Calculated properties

When ordered TiPtSi0.5Ge0.5 [P-4m2, No. 115] is calculated with mBJ, the calculated direct band gap is 1.059 eV. We ran DFT-PBE on PtPd2 [I4/mmm, No. 139] (with the lattice vectors of PtNi2) and found that its average distance from each atom to its closest neighbor is 2.575 Å and its mean Pd-site bond distance (CN = 12) is 2.614 Å. We ran DFT-PBEsol on ScAuGe [P42/mmc, No. 131] and found that its average DOS within approximately ±0.4 eV of the Fermi level is 0.641 states/eV per atom and its energy difference ΔE with respect to the F-43m ordered configuration is 340.9 meV per atom. When α-alane (AlH3) (-2.4% (0001) biaxial strain) is calculated with DFT-r2SCAN, the lowest Γ-point phonon frequency excluding acoustic modes (imaginary reported as negative) is 325.7 1/cm.